Within r²SCAN, a neutral B-on-P antisite in B6P (space group R-3m) (28-atom cell, P-rich) is found to have a formation energy of 4.7 eV.

A neutral vacancy on the nitrogen sublattice (V_N) (site 1 of 3) in ordered Hf0.6Zr0.4N (space group C2/m) (supercell size: 30 atoms, reference: pure elements) was studied in GGA-PBEsol (remark: doubtful), where its formation energy equals 3.5 eV.